When Cu3Ba2O5 (#65) is calculated with PBEsol+DMFT, the calculated band gap Eg is 0.00 eV. We ran r2SCAN on ordered Ge0.375Si0.625 (#42) and found that its unit cell dimension a is 7.802 angstrom, its length of lattice vector b is 7.807 angstrom, its c is 11.04 angstrom, its D_calc is 3.541 g cm⁻³ and its average nearest-neighbor distance is 2.374 angstrom. We ran HSE06 on Pb5MgSe6 (#155) and found that its lowest photon energy hν with α ≥ 10 μm⁻¹ is 2.360 eV, its R at 589 nm is 33.63 %, its 589 nm refractive index is 3.713, its optical extinction coefficient at a wavelength of 589 nm is 0.405, its 193 nm refractive index is 0.999 and its optical extinction coefficient at a wavelength of 193 nm is 1.715. When In2NiCu4Ag (#6) is calculated with r2SCAN, the formation enthalpy is 0.02 eV per atom. When ordered TiIn0.8Al0.2 (#123) is calculated with PBEsol, the density of electronic states g(E) within roughly 0.2 eV on either side of the Fermi level is 0.882 states/eV per atom. When carbon disulfide (#64) is calculated with r2SCAN, the electron effective mass is 1.53 m₀. We ran SevenNet-0 (machine-learned potential) on HfPdNiAl (F-43m) and found that its softest optical mode frequency at q = 0 (negative if unstable) is 56.53 1/cm. When C2H8AtN (#12) is calculated with N12, the electron effective mass is 0.68 m₀.